Calculated properties

1. KAg3Se2 (potassium silver selenide) (C2/m): DFT (PBE) net magnetic moment 0.0 μB per atom
2. LiCaCrN3 (lithium calcium chromium nitride) (Cc): DFT (r2SCAN) net magnetic moment 0.0 μB per atom
3. TlSH (Cmcm): r2SCANh net magnetic moment 0.0 μB per atom
4. EuTaO4 (europium tantalum oxide) (C2/c): DFT (r2SCAN) (remark: the magnetic order is undecided) net magnetic moment 1.0 μB per atom
5. V3B2 (vanadium boride) (P4/mbm): DFT (PBE) net magnetic moment 0.0 μB per atom
6. TaOsSi (tantalum osmium silicide) (P-62m): DFT (r2SCAN) net magnetic moment 0.0 μB per atom
7. RbTaCl6 (F-43m): r2SCAN+rVV10 net magnetic moment 0.0 μB per atom
8. half-Heusler MnPdSb (F-43m): DFT (r2SCAN) net magnetic moment 1.4 μB per atom [experimental value: saturation moment per atom 1.32 μB (C1b)]
9. Sr3P2S8 (R-3m): r2SCAN+rVV10 net magnetic moment 0.0 μB per atom
10. Hf2TiO6 (C2/c): DFT (PBE) net magnetic moment 0.0 μB per atom
11. Cs2NaLaP2 (cesium sodium lanthanum phosphide) (P21/m): DFT (r2SCAN) net magnetic moment 0.0 μB per atom
12. Rb4Li2Gd3H11 (rubidium lithium gadolinium hydride) (I4mm): DFT (PBE) net magnetic moment 0.0 μB per atom